Q: What does r2SCAN meta-GGA give for the (10-11) surface plane of AgZnAl$_2$ (R-3m, No. 166) (terminated by a half layer of Zn, with Al beneath)?
A: The work function is 4.31 eV.

Q: What does r²SCAN+U give for the (100) surface plane of Ba$_2$CrO$_4$ (Pnma, No. 62) (terminated by O (out of BaO), with Ba (out of BaO) and Ba beneath, from the bulk band edges)?
A: The IP is 2.74 eV.

Task: estimate the r2SCAN meta-GGA result for the (0001) surface plane of WCo$_3$ (P-6m2, No. 187) (Co-terminated, with Co and W beneath and, on the other side, Co-terminated, with W beneath).
Answer: γ$_{avg}$ 2.23 J m⁻² and directionally averaged mean tensile surface stress f 0.2 N/m

Task: estimate the r2SCAN meta-GGA result for LaRh2B2C (I4/mmm).
Answer: distance between the nearest boron and carbon atoms 1.50 Å, distance between the nearest rhodium and boron atoms 2.22 Å and distance between the nearest lanthanum and carbon atoms 2.75 Å

Q: What does r²SCAN+rVV10 give for the (001) surface of Ag3CuIn4Te8 (P-4) (ending in half a plane of AgIn over 2 Te, AgIn, 2 Te and CuIn, from the bulk band edges)?
A: The IP is 4.91 eV.

Task: estimate the r²SCAN with HSE06 band edges result for a Ce atom occupying a Ga lattice site in ordered Ga$_{1.5}$Al$_{0.5}$O$_3$ (P-1, No. 2) (2i, frac. coords. 0.08 0.32 0.19, growth conditions minimizing the defect's E$_{form}$).
Answer: E$_{form}$ at the VBM (q = +1) -1.07 eV and E$_{form}$ at the VBM (q = 0) 2.48 eV

Q: What does r2SCAN meta-GGA give for the (101) surface plane of chalcopyrite-type AgFeS$_2$ (terminated by a half layer of S, with Fe beneath)?
A: The atom-projected moment m of the Fe atoms closest to the surface is 3.07 μ_B.

Q: What does r2SCAN meta-GGA give for B1 MgS?
A: The distance between the nearest magnesium and sulfur atoms is 2.60 Å.

Task: estimate the r²SCAN+rVV10 with HSE06 band edges result for the H interstitial in YSbS$_3$ (P2$_1$/m, No. 11) (growth conditions most conducive to defect formation).
Answer: E$_{form}$ at the VBM (q = +1) 0.20 eV and E$_{form}$ at the VBM (q = -1) 2.25 eV

Q: What does r²SCAN on a learned potential's paths give for O migration by the vacancy mechanism in Lu2Ru2O7 (Fd-3m) (charge: -2, path: the easiest)?
A: The migration barrier is 0.74 eV.

Task: estimate the r²SCAN+rVV10 result for the (102) surface plane of AgCu$_3$In$_4$Te$_8$ (P1, No. 1) (Te-terminated, with Cu$_2$In$_2$Te$_2$ beneath, from the bulk band edges).
Answer: IP 4.88 eV

Q: What does r2SCAN meta-GGA give for the (111) surface plane of LaIrSi (P2$_1$3, No. 198) (Ir-terminated, with 3 Si beneath and, on the other side, La-terminated, with Si beneath)?
A: The γ$_{avg}$ is 1.52 J m⁻² and the directionally averaged mean tensile surface stress f is 1.0 N/m.